DFT results

Compound	Space group	System	Functional	Cleavage energy [J/m2]
monoclinic BiNbS₂Se₂	Pm	2D slab, 1-layer-thick film	PET-OMat-S+D3(BJ) (machine-learned potential)	0.37
TaTe2	R-3m	sheet, 1 layer	PBE+D3(BJ)	0.62